Computed values

Within PET-OMat-S (machine-learned potential), orthorhombic MnCoPt₂ in No. 47 (-2.4% [100] uniaxial strain) is found to have a strain-induced change in total energy of 11.79 meV/atom and a uniaxial stress σ (positive in tension) of -12.72 GPa.
Within DFT (PBE), orthorhombic ScSr₂TaO₆ in No. 25 (+0.5% [100] uniaxial strain) is found to have a strain-induced change in total energy of 0.271 meV/atom and a uniaxial stress σ (positive in tension) of 1.419 GPa.
Within DFT (PBEsol), triclinic Cu₂ZnSnS₃Se in No. 1 (+1.2% [010] uniaxial strain) is found to have a strain-induced change in total energy of 0.437 meV/atom and a uniaxial stress σ (positive in tension) of 0.609 GPa.
titanium(IV) oxide(B) (+2.4% [001] uniaxial strain) was studied in Buckingham (force field), where its strain-induced change in total energy equals 3.384 meV/atom and its uniaxial stress σ (positive in tension) equals 3.930 GPa.
Within DFT (PBE), orthorhombic Sc₂InAl₃N₆ in No. 38 (+2% biaxial strain parallel to (001)) is found to have a strain-induced change in total energy of 7.519 meV/atom and a half-trace of the in-plane stress tensor (compression negative) of 5.903 GPa.
orthorhombic GaAl₅As₆ in No. 25 (+2% [010] uniaxial strain) was studied in GFN1-xTB (tight binding), where its strain-induced change in total energy equals 2.003 meV/atom and its uniaxial stress σ (positive in tension) equals 1.428 GPa.
Within DFT (PBEsol), hcp copper in No. 194 (-2.4% biaxial strain parallel to (112̄0)) (remark: doubtful) is found to have a strain-induced change in total energy of 11.09 meV/atom.
rhombohedral InGa₂AlSe₆ in No. 146 (-3% [0001] uniaxial strain) was studied in optB88-vdW, where its strain-induced change in total energy equals 5.506 meV/atom and its uniaxial stress σ (positive in tension) equals -2.480 GPa.
Within DFT (r2SCAN), Ti3AlC2 in P63/mmc (-2% biaxial strain in the (0001) plane) is found to have a strain-induced change in total energy of 14.18 meV/atom and a half-trace of the in-plane stress tensor (compression negative) of -9.145 GPa.
Within DFT (PBE), rhombohedral ordered AlP₀.₅Sb₀.₅ in No. 160 (+1.6% biaxial strain parallel to (0001)) is found to have a strain-induced change in total energy of 5.293 meV/atom and a half-trace of the in-plane stress tensor (compression negative) of 2.032 GPa.
Within DFT (PBEsol), tetragonal Li₂Ag₃ in No. 139 (+1.6% biaxial strain parallel to (001)) is found to have a strain-induced change in total energy of 1.336 meV/atom and a half-trace of the in-plane stress tensor (compression negative) of 0.920 GPa.
monoclinic SnSi₅ in No. 11 (+2% biaxial strain parallel to (001)) was studied in PET-MAD-S 1.6 (machine-learned potential), where its strain-induced change in total energy equals 8.865 meV/atom and its half-trace of the in-plane stress tensor (compression negative) equals 3.130 GPa.
Within DFT (PBE), Al2PAs in Pm (+0.8% uniaxial strain along [010]) is found to have a strain-induced change in total energy of 0.485 meV/atom and a uniaxial stress σ (positive in tension) of 0.900 GPa.
Within DFT (PBEsol), an ultrathin sheet of NbCoTe₂ (biaxially strained in plane by +1%) is found to have a strain-induced change in total energy of 2.234 meV/atom and an average in-plane stress (tensile positive) of 1.196 N/m.
NaCl-type strontium monoxide ([001] axis strained by +2%, remaining dimensions unchanged) was studied in SCAN, where its strain-induced change in total energy equals 4.588 meV/atom and its uniaxial stress σ (positive in tension) equals 3.289 GPa.
zinc-blende aluminum monophosphide in No. 216 (+1.5% biaxial strain parallel to (001)) was studied in DFT (r2SCAN), where its strain-induced change in total energy equals 3.710 meV/atom and its half-trace of the in-plane stress tensor (compression negative) equals 1.983 GPa.
2H-CuGaO2 in P63/mmc (+1% biaxial strain in the (11-20) plane, other dimensions held) was studied in DFT-LDA, where its strain-induced change in total energy equals 3.276 meV/atom and its half-trace of the in-plane stress tensor (compression negative) equals 5.011 GPa.
BiTe in P-3m1 (+0.8% biaxial strain in the (0001) plane) was studied in PBE+D3(BJ), where its strain-induced change in total energy equals 0.930 meV/atom and its half-trace of the in-plane stress tensor (compression negative) equals 0.522 GPa.
Within rigid-ion Morse (force field), MgZn2O3 in P3m1 (+1.5% biaxial strain in the (0001) plane) is found to have a strain-induced change in total energy of 2.407 meV/atom and a half-trace of the in-plane stress tensor (compression negative) of 2.057 GPa.
Within MACE-MPA-0 (machine-learned potential), monoclinic TiGeSi in No. 15 ([001] axis strained by +2%, remaining dimensions unchanged) is found to have a strain-induced change in total energy of 5.746 meV/atom and a uniaxial stress σ (positive in tension) of 5.972 GPa.
Within MACE-MPA-0 (machine-learned potential), tetragonal Nb₂CuCo in No. 123 (-2% [110] uniaxial strain) is found to have a strain-induced change in total energy of 1.455 meV/atom and a uniaxial stress σ (positive in tension) of -1.508 GPa.
Bi8Te9 in R-3m (-2% biaxial strain in the (0001) plane) was studied in r²SCAN+D3(BJ), where its strain-induced change in total energy equals 6.090 meV/atom and its half-trace of the in-plane stress tensor (compression negative) equals -1.416 GPa.
Within PBE+D3, cubic trisodium arsenide (Na₃As) in No. 225 (-1.5% [110] uniaxial strain) is found to have a strain-induced change in total energy of 0.359 meV/atom and a uniaxial stress σ (positive in tension) of -0.344 GPa.
VSnO4 in Cmmm (+2.4% shear strain between [100] and [001]) was studied in PET-OMat-S (machine-learned potential), where its strain-induced change in total energy equals 2.408 meV/atom and its shear stress τ equals 2.839 GPa.
monoclinic ordered In₀.₆₂₅Al₀.₃₇₅N in No. 12 (-0.5% biaxial strain parallel to (010)) was studied in SevenNet-l3i5 (machine-learned potential), where its strain-induced change in total energy equals 0.669 meV/atom and its half-trace of the in-plane stress tensor (compression negative) equals -1.881 GPa.
2H-silver aluminium oxide (+1.5% (0001) biaxial strain, out-of-plane dimension fixed) was studied in CHGNet 0.3.0 (machine-learned potential), where its strain-induced change in total energy equals 4.364 meV/atom and its half-trace of the in-plane stress tensor (compression negative) equals 4.173 GPa.
Within MACE-MPA-0 (machine-learned potential), an ultrathin sheet of Hf₂VSe₆ (biaxially strained in plane by +2.4%) is found to have a strain-induced change in total energy of 8.579 meV/atom and an average in-plane stress (tensile positive) of 1.397 N/m.
Within rev-vdW-DF2, trigonal Ba₂ZrTiS₆ in No. 164 (-3.6% biaxial strain parallel to (112̄0)) is found to have a strain-induced change in total energy of 21.61 meV/atom and a half-trace of the in-plane stress tensor (compression negative) of -4.026 GPa.
Within GFN1-xTB (tight binding), trigonal Al₃P₂As in No. 156 (-3.6% biaxial strain parallel to (0001)) is found to have a strain-induced change in total energy of 28.26 meV/atom and a half-trace of the in-plane stress tensor (compression negative) of -6.217 GPa.
Within PET-OMat-S+D3(BJ) (machine-learned potential), orthorhombic LiBiTeO₆ in No. 74 (+0.5% biaxial strain parallel to (001)) is found to have a strain-induced change in total energy of 0.459 meV/atom and a half-trace of the in-plane stress tensor (compression negative) of 0.901 GPa.
Within DFT (PBE), InGaAlSb3 in P3m1 (+4.5% shear strain between [1-100] and [0001]) is found to have a strain-induced change in total energy of 4.427 meV/atom and a shear stress τ of 1.001 GPa.
Within DFT (PBEsol), GeSi2O6 in C222 (-0.8% biaxial strain in the (010) plane) is found to have a strain-induced change in total energy of 1.082 meV/atom and a half-trace of the in-plane stress tensor (compression negative) of -1.343 GPa.